With PBEsol, we obtain for a slab cut parallel to the (110) plane of Hf2Au3Cu intermetallic (about 7 Å thick, with Hg for the outermost Au) (remark: doubtful: the run may have ended in a false, metastable or unconverged electronic or spin state) a magnetic moment of 0.02 μB per atom.
Calculations on a neutral Pd-on-Au antisite defect in CrPdAu2 intermetallic (P4/mmm) (32-atom cell) with PBEsol yield a near-Fermi-level density of states (DOS, window half-width ≈ 0.4 eV) of 0.708 states/eV per atom, a spin polarization near the Fermi level of 82.07 %, a M_tot per cell of 32.12 Bohr magnetons and a maximum spin magnetic moment on a single atom of 3.569 Bohr magnetons.
With HSE06, we obtain for a (010) film of GdSi (about 8 Å thick) a magnetic moment of 3.77 μB per atom.
With PBEsol, we obtain for a neutral As-on-N antisite defect (site 2 of 3) in In6N5As (Cm) (36-atom cell, from the pure elements) an energy of formation of 1.02 eV.
Calculations on the (110) facet of Pd8In intermetallic (I4/mmm) (17.6 Å film) with PBEsol yield a specific surface energy of 1.88 J m⁻².
Calculations on LaNi2O4 (lanthanum nickel oxide) (I4_1/a) with r2SCAN yield a maximum spin magnetic moment on a single atom of 0.490 Bohr magnetons.
With PBEsol, we obtain for MgZnGe2P4 (I-4) a θ_D^el of 396.5 K.
Calculations on a neutral Ga-on-Se antisite defect (site 4 of 7) in a sheet of In6Ga2TeSe7 (32-atom cell, from the pure elements) with AM05 (remark: doubtful: it includes the strain energy of another functional's geometry) yield an energy of formation of 3.07 eV.
With TM, we obtain for a neutral Al-on-Sb antisite defect (site 2 of 2) in In5AlP4Sb2 (P3m1) (36-atom cell) a theoretical gap between the highest occupied and lowest unoccupied levels of 0.000 eV.
With HSE06, we obtain for the (110) facet of Sc4CoCu3 intermetallic (P4/mmm) (6.7 Å film) a theoretical bandgap of 0.00 eV.
With r2SCAN, we obtain for Sc4FeZn3 intermetallic (P4/mmm) a compression modulus of 90 GPa.
With r2SCAN, we obtain for a Pd substitutional on Rh in RhIn2 intermetallic (P4/mmm) (1 in 8) a length of lattice vector a of 4.607 angstrom, a c of 3.004 angstrom, an average distance from the impurity site to the 10 nearest atoms of 2.813 angstrom and a lattice volume change on a per-atom basis of 0.522 %.
With PET-OMat-S (machine-learned potential), we obtain for Ti2PdCu2Zn2 intermetallic (R-3m) a formation energy per atom of -0.23 eV/atom.
With rev-vdW-DF2, we obtain for the (11-20) facet of CaAu2Al intermetallic (R-3m) (8.9 Å film) (remark: doubtful) a near-Fermi-level density of states (DOS, window half-width ≈ 0.2 eV) of 0.640 states/eV per atom.
With r2SCAN, we obtain for N substituting for O in K2LaO6I (Fm-3m) (4.17% N) a length of lattice vector a of 8.514 angstrom, an avg. dopant–NN distance of 1.930 angstrom and a lattice volume change on a per-atom basis of 0.686 %.
With rMS-RPBEl, we obtain for the (100) facet of CoPdNi2 intermetallic (I-4m2) (3.6 Å film) a magnetic moment of 1.00 μB per atom.
Calculations on Zn substituting for Ag in AgAlSiSe4 (I-4) (1 in 5) with r²SCAN+rVV10 yield a ΔE_sub of 0.93 eV.
With MS-PBEl, we obtain for PtS (platinum sulfide) (P4_2/m) a theoretical width of the largest electronic gap close to E_F of 0.294 eV and a theoretical gap between the highest occupied and lowest unoccupied levels of 0.294 eV. As measured, PtS (tetragonal, B17, P42/mmc) has an optical gap of 0.8 eV (polycrystal).
With MS2, we obtain for an As substitutional on Te (next to 1 In and 2 Sb) in a sheet of BiInSb2Te6 (1 in 12) (remark: doubtful) a M_tot per cell of 1 Bohr magnetons.
Calculations on the (100) facet of TiCo3 intermetallic (I4/mmm) (7.1 Å film) with PBEsol yield a specific surface energy of 2.78 J m⁻².
With TASK, we obtain for NaLiTeF6 (P312) an electron effective mass m* of 2.32 m_0.
Calculations on the (001) surface of Nb5Ru6Pd (Immm) (6.4 Å film) with r²SCAN+SOC (remark: doubtful: it includes the strain energy of another functional's geometry) yield a specific surface energy of 2.71 J m⁻².
With SevenNet-l3i5 (machine-learned potential), we obtain for RhNi5Cu6 (P2/m) (remark: without LO-TO splitting) a highest Γ-point phonon frequency of 263 cm-1.
Calculations on VMoS2Te2 (Cm) with rev-vdW-DF2 yield a near-Fermi-level density of states (DOS, window half-width ≈ 0.4 eV) of 0.367 states/eV per atom, a spin polarization near the Fermi level of -23.50 % and a maximum spin magnetic moment on a single atom of 0.635 Bohr magnetons.
With PET-OMAD-S (machine-learned potential), we obtain for Pd2Ag7 intermetallic (P-62m) a formation energy per atom of 0.02 eV/atom.
Calculations on the (11-20) surface of FrLuSe2 (R-3m) (6.2 Å film) with HSE06 yield a theoretical bandgap of 2.18 eV.
Calculations on a F substitutional on O in Sr5Bi2O2 (strontium bismuth oxide) (P4/mmm) (1 in 8) with r²SCAN+D3(BJ) (remark: doubtful) yield a theoretical width of the largest electronic gap close to E_F of 0.994 eV.
With r2SCAN, we obtain for a neutral Hg vacancy in Cd2HgSe3 (cadmium mercury selenide) (P2_1) (24-atom cell) an average displacement of first-nearest-neighbor atoms away from the defect site of -0.171 angstrom and a displacement d_max of the most displaced host atom of 0.197 angstrom.
Calculations on a neutral O vacancy (next to 2 Fe) in BaLa4FeCu4O13 (P4/m) (46-atom cell) with SOGGA yield a near-Fermi-level density of states (DOS, window half-width ≈ 0.4 eV) of 0.242 states/eV per atom, a spin polarization near the Fermi level of -30.66 % and a maximum spin magnetic moment on a single atom of 3.094 Bohr magnetons.
Calculations on TaMo3Ge4Si4 (Pm) with PET-OMAD-S (machine-learned potential) yield a compression modulus of 175 GPa.
Calculations on In5PAs4 (I4/mmm) with r²SCAN+SOC (remark: doubtful: it includes the strain energy of another functional's geometry) yield a formation energy per atom of -0.14 eV/atom.
Calculations on a neutral N-on-P antisite (4-fold site) in In2BNP2 (P3m1) (24-atom cell) with PBEsol yield a near-Fermi-level density of states (DOS, window half-width ≈ 0.4 eV) of 0.085 states/eV per atom.